{"compound": "monoclinic Zr4Ta2Al3C3", "space_group": "C2/c", "method": "r²SCAN", "mean net atomic charge of Zr from Bader analysis [e]": 1.56, "mean net atomic charge of Ta from Bader analysis [e]": 1.09, "mean net atomic charge of Al from Bader analysis [e]": -0.72, "mean net atomic charge of C from Bader analysis [e]": -2.09}
{"compound": "Y2CrS4", "space_group": "Pca21", "method": "r²SCAN", "mean net atomic charge of Y from Bader analysis [e]": 2.04, "mean net atomic charge of Cr from Bader analysis [e]": 1.22, "mean net atomic charge of S from Bader analysis [e]": -1.32}
{"compound": "monoclinic PbTi2O6", "space_group": "C2/m", "method": "r²SCAN", "mean net atomic charge of Pb from Bader analysis [e]": 2.20, "mean net atomic charge of Ti from Bader analysis [e]": 2.36, "mean net atomic charge of O from Bader analysis [e]": -1.15}
{"compound": "orthorhombic Y4InS2", "space_group": "Cmcm", "method": "r²SCAN+rVV10", "mean net atomic charge of Y from Bader analysis [e]": 1.48, "mean net atomic charge of In from Bader analysis [e]": -2.14, "mean net atomic charge of S from Bader analysis [e]": -1.79}